r2SCAN on HSE06 geometries predicts that tungsten at an interstitial site in wurtzite gallium(III) nitride (charge +2, spin 1, about Cs symmetry, nucleus: Ga with 4 N at 1.93 to 2.00 Å, 4.54 Å from the atom with the most spin) (remark: the isotropic part lacks core polarization; in a test radical the isotropic part was over 25% off the all-electron value) has an isotropic ⁶⁹Ga hyperfine coupling a of 53.2 MHz and an axial ⁶⁹Ga hyperfine coupling b (A∥ = a + 2b) of 3.04 MHz.